DFT results

Within PBEsol on r2SCAN geometries, Ta_i in amorphous Ta₃₉Al₁₄N₄₇ (optimized from starting points in the largest free-volume pockets, avg. over sites) (remark: not checked against measurements; a learned potential made the glass) is found to have an insertion energy relative to bulk Ta of 0.98 eV.
W_i in amorphous Zr₂Al₂O₇ (charge state q = +2, electron chemical potential at midgap, average over the cells' most stable sites) was studied in HSE06 on r2SCAN geometries (remark: not checked against measurements; a learned potential made the glass), where its solution energy (atomic W reference) equals -5.41 eV.